With LDA, we obtain for bilayer InSe (parallel orientation) at sliding coordinate 0.5 (0 = AbbA BccB, 1 = AbbA CaaC) (stacking listed bottom to top, anions in uppercase, under an out-of-plane electric field D/ε0, positive pointing up, fixed atomic positions) (remark: not checked against measurements) an energy relative to AbbA BccB stacking at 2 V/nm of 20.83 meV per unit cell.